Calculated properties

formula	symmetry	case	theory	result
Rh2TiGa	C2/m	-	r2SCAN	density 9.53 g/cm³; energy above competing phases 67 meV/atom; cohesive energy 5.49 eV/atom; states at Fermi level 0.26 per eV per atom
Pt2ZnAl2Si	I-42d	-	PBEsol	density 8.98 g/cm³; energy above competing phases 57 meV/atom; states at Fermi level 0.37 per eV per atom
KHf2N3	P-3m1	-	r2SCAN	density 8.75 g/cm³; cohesive energy 6.27 eV/atom
AlTeAt	Pnma	-	r2SCAN	density 5.20 g/cm³; energy above competing phases -20 meV/atom
Gd16Ga8O35	P1	-	r2SCAN	density 6.92 g/cm³
Ca3SnO	P63/mmc	-	r2SCAN	density 3.73 g/cm³; energy above competing phases 12 meV/atom; cohesive energy 4.27 eV/atom
CuTi36N24	Pmmm	spin-paired calculation	r2SCAN	density 5.10 g/cm³; cohesive energy 6.31 eV/atom; states at Fermi level 0.473 per eV per atom
SnV2CS2	P-3m1	-	r2SCAN	density 5.39 g/cm³; energy above competing phases 232 meV/atom; cohesive energy 5.00 eV/atom; states at Fermi level 0.49 per eV per atom
Si16BC14N	I-42m	-	r2SCAN	density 3.20 g/cm³; energy above competing phases 53 meV/atom; cohesive energy 6.30 eV/atom
Li2TiN2	P-3m1	-	r2SCAN	density 3.41 g/cm³; energy above competing phases 23 meV/atom; cohesive energy 4.71 eV/atom
Ga15Al16Ge2As31	R3m	-	r2SCANh	density 4.49 g/cm³; energy above competing phases 34 meV/atom
PdAl3F12	P-1	-	r2SCAN	density 3.91 g/cm³; energy above competing phases 45 meV/atom; cohesive energy 4.82 eV/atom
CeCuZn7Co15S32	Cm	spin-paired calculation	r2SCAN	density 4.75 g/cm³; cohesive energy 3.96 eV/atom
CuCdGaS3	I-42d	-	r2SCAN	density 4.58 g/cm³; energy above competing phases 24 meV/atom; cohesive energy 3.50 eV/atom
Ac2Pd6Si	P4mm	-	r2SCAN	density 10.49 g/cm³; energy above competing phases 29 meV/atom; cohesive energy 4.87 eV/atom; states at Fermi level 0.45 per eV per atom
Sc6HfNb5O24	P-1	-	r2SCAN	density 5.06 g/cm³; energy above competing phases 44 meV/atom